According to r²SCAN+rVV10, the reaction HfCp(NMe2)3 → C11H22HfN3* + H* (by C-H scission; HfCp(NMe2)3 = (cyclopentadienyl)tris(dimethylamido)hafnium) at a full inhibitor layer of 2,2,6,6-tetramethyl-3,5-heptanedione (enol) (bound by Hthd → C11H19O2* + ½ H2; 1.3 per nm²) on clean copper (111) surface (1.48 nm² cell) (remark: not checked against measurements; the inhibitors move aside, over an unknown barrier) has a transition-state energy (relative to the separated reactants) of 0.15 eV, an activation barrier (from the adsorbed state) of 1.12 eV and a shift of the transition-state energy by the inhibitor (inhibited less uninhibited surface, each at its best site) of 0.80 eV. At the HSE06-D3(BJ)//r²SCAN+rVV10 level, the reaction O-H* + MoO2Cl2 → O-MoO2Cl* + HCl at a full inhibitor layer of aniline (bound by aniline + OH* → C6H6N* + H2O; 4.2 per nm²) on non-crystalline HfO₂ with 6.7 surface OH groups per square nanometer (1.19 nm² cell) (remark: not checked against measurements; an unconfirmed saddle; one patch of a glass that a learned potential made) shows a transition-state energy (relative to the separated reactants) of 0.24 eV, an activation barrier (from the adsorbed state) of 0.83 eV and a shift of the transition-state energy by the inhibitor (inhibited less uninhibited surface, each at its best site) of 1.40 eV. According to r²SCAN+rVV10, the reaction O-H* + Mo(PhEt)2 → O-Mo(PhEt)(PhEt·H)* (Mo(PhEt)2 = bis(ethylbenzene)molybdenum) at a full inhibitor layer of bis(dimethylamino)dimethylsilane (bound by SiMe2(NMe2)2 + H* → SiC4H12N* + C2H7N; 1.8 per nm²) on non-crystalline Al₂O₃ with 7.2 surface OH groups per square nanometer (1.11 nm² cell) (remark: not checked against measurements; a spectator ligand has slipped on or left its metal; an unconfirmed saddle; one patch of a glass that a learned potential made; the slab has a lower form) has a transition-state energy (relative to the separated reactants) of 2.38 eV and a shift of the transition-state energy by the inhibitor (inhibited less uninhibited surface, each at its best site) of 2.11 eV. According to ωB97M-V//r²SCAN+rVV10 with a CCSD(T) cluster correction, the reaction MoO2(acac)* + H2 → MoHO2* + Hacac on β-Si3N4(0001) with 6.0 OH and 6.0 NH per nm², carrying the product of O-H* + MoO2(acac)2 → O-MoO2(acac)* + Hacac (1.50 nm² cell) (remark: not checked against measurements; the slab has a lower form) has a transition-state energy (relative to the separated reactants) of 1.39 eV and a reaction energy (from the separated reactants to the adsorbed products) of 0.96 eV. At the optB88-vdW//r²SCAN+rVV10 level, the reaction Hf(OtBu)4 → Hf(OtBu)3* + OtBu* (Hf(OtBu)4 = tetrakis(tert-butoxo)hafnium) at a full inhibitor layer of aniline (bound by aniline → C6H6N* + ½ H2; 1.9 per nm²), less one molecule per cell, on bare Ru(0001) (1.57 nm² cell) (remark: not checked against measurements) shows a transition-state energy (relative to the separated reactants) of -0.91 eV, an activation barrier (from the adsorbed state) of 0.60 eV, a shift of the transition-state energy by the inhibitor (inhibited less uninhibited surface, each at its best site) of 1.02 eV and a reaction energy (from the separated reactants to the adsorbed products) of -1.55 eV. At the rev-vdW-DF2//r²SCAN+rVV10 level, the reaction [C4H9O3P]H* + Ru(EtCp)(dmpd) → [C4H9O3P]Ru(EtCp)* + Hdmpd (Ru(EtCp)(dmpd) = (2,4-dimethylpentadienyl)(ethylcyclopentadienyl)ruthenium) at a full inhibitor layer of butylphosphonic acid (bound by BuPO3H2 → PC4H10O3* + ½ H2; 5.6 per nm²), less one molecule per cell, on pristine (100) surface of TiN (1.78 nm² cell) (remark: not checked against measurements; from a constrained structure, not a true saddle) shows a transition-state energy (relative to the separated reactants) of 4.04 eV and an activation barrier (from the adsorbed state) of 4.65 eV. At the r²SCAN+rVV10 level, the reaction Hf(NEtMe)4 → C12H31HfN4* + H* (by C-H scission; Hf(NEtMe)4 = tetrakis(ethylmethylamido)hafnium) at a full inhibitor layer of bis(dimethylamino)dimethylsilane (bound by SiMe2(NMe2)2 → SiC4H12N* + C2H6N*; 1.3 per nm²), less one molecule per cell, on bare W(110) (1.48 nm² cell) (remark: not checked against measurements) shows a transition-state energy (relative to the separated reactants) of -1.86 eV, an activation barrier (from the adsorbed state) of 0.42 eV, a shift of the transition-state energy by the inhibitor (inhibited less uninhibited surface, each at its best site) of 1.55 eV and a reaction energy (from the separated reactants to the adsorbed products) of -3.11 eV. According to HSE06-D3(BJ)//r²SCAN+rVV10, the reaction O-H* + MoCl5 → O-MoCl4* + HCl at a full inhibitor layer of CF3COOH (bound by CF3COOH + OH* → C2O2F3* + H2O; 3.4 per nm²) on non-crystalline SiO₂ with 4.1 surface OH groups per square nanometer (1.45 nm² cell) (remark: not checked against measurements; a higher saddle may lie on the way; one patch of a glass that a learned potential made; the slab has a lower form) has a transition-state energy (relative to the separated reactants) of 2.07 eV, an activation barrier (from the adsorbed state) of 2.63 eV and a shift of the transition-state energy by the inhibitor (inhibited less uninhibited surface, each at its best site) of 2.57 eV. According to HSE06-D3(BJ)//r²SCAN+rVV10, the reaction [C4H12NSi]* + Ru(tmm)(CO)3 → [C4H12NSi]Ru(tmm)(CO)2* + CO (Ru(tmm)(CO)3 = tricarbonyl(trimethylenemethane)ruthenium) at a full inhibitor layer of bis(dimethylamino)dimethylsilane (bound by SiMe2(NMe2)2 + H* → SiC4H12N* + C2H7N; 1.4 per nm²) on Cu₂O(100) surface bearing 5.6 bridging OH groups per nm², representing the native oxide of copper (1.43 nm² cell) (remark: not checked against measurements; an unconfirmed saddle) has a transition-state energy (relative to the separated reactants) of 1.56 eV and an activation barrier (from the adsorbed state) of 2.26 eV. According to optB88-vdW//r²SCAN+rVV10, the reaction Ru(tmm)(CO)3 → Ru(tmm)(CO)2* + CO* (Ru(tmm)(CO)3 = tricarbonyl(trimethylenemethane)ruthenium) at a full inhibitor layer of (dimethylamino)trimethylsilane (bound by SiMe3(NMe2) → SiC5H14N* + ½ H2; 2.0 per nm²) on clean cobalt (0001) surface (1.47 nm² cell) (remark: not checked against measurements; the inhibitors move aside, over an unknown barrier; the top may be a constrained point on the way into the layer) has a transition-state energy (relative to the separated reactants) of -0.36 eV and a shift of the transition-state energy by the inhibitor (inhibited less uninhibited surface, each at its best site) of 1.87 eV. At the rev-vdW-DF2 on r²SCAN+rVV10 geometries level, the reaction Si-H + HF → Si-F + H2 of one molecule with one Si-H bond in amorphous SiN:H network in which H makes up 20% of the atoms (Si₄₄N₆₂H₂₆ cell) (at one 1.47 Å bond picked as typical, with the attacked Si bonded to H at 1.47, N at 1.72, N at 1.75 and N at 1.85 Å, and the leaving H to 1 Si) (remark: barely checked against measurements; the glass is a bond-switching model; probably about 0.2 eV too low, to judge by coupled cluster on molecules) shows a transition-state energy (relative to the free gas and the empty glass) of 1.23 eV. According to rev-vdW-DF2//r²SCAN+rVV10, the reaction MoCl5 → MoCl4* + Cl* at a full inhibitor layer of (dimethylamino)trimethylsilane (bound by SiMe3(NMe2) → SiC3H9* + C2H6N*; 1.3 per nm²) on bare C54-TiSi2(001) (1.57 nm² cell) (remark: not checked against measurements; from a constrained structure, not a true saddle; the slab has a lower form) has a transition-state energy (relative to the separated reactants) of -5.01 eV, an activation barrier (from the adsorbed state) of 1.42 eV and a shift of the transition-state energy by the inhibitor (inhibited less uninhibited surface, each at its best site) of 1.80 eV. At the r²SCAN+rVV10 level, the reaction Mo(CO)6 → Mo(CO)5* + CO* at a full inhibitor layer of hexafluoroacetylacetone (enol) (bound by Hhfac → C5HO2F6* + ½ H2; 2.6 per nm²) on clean molybdenum (110) surface (1.54 nm² cell) (remark: not checked against measurements; the inhibitors move aside, over an unknown barrier; the top may be a constrained point on the way into the layer) shows a transition-state energy (relative to the separated reactants) of 2.91 eV and a shift of the transition-state energy by the inhibitor (inhibited less uninhibited surface, each at its best site) of 8.22 eV. At the r²SCAN+rVV10 level, the reaction Si-O + HF → Si-F + H-O of one molecule with one Si-O bond in porous carbon-doped oxide (SiCOH) with a methyl-to-silicon ratio of 2:3 (Si₂₇C₁₈O₄₅H₅₄ supercell) (at one 1.62 Å bond picked as typical, with the attacked Si bonded to 3 O and 1 C, and the leaving O to 2 Si at an angle of 139° to the bond) (remark: barely checked against measurements; the glass is a bond-switching model; probably about 0.2 eV too low, to judge by coupled cluster on molecules; the highest of 2 saddles) shows a transition-state energy (relative to the free gas and the empty glass) of 0.91 eV and an activation barrier (from the molecule's lowest state beside the bond) of 1.41 eV.